First-principles data

Ta₃WMo₂ [No. 123], (1 1 0)-oriented surface, 9.0 Å film by r²SCAN → theoretical band gap 0.0 eV
CsHgBrI₂ [No. 11] by r²SCAN → theoretical band gap 2.4 eV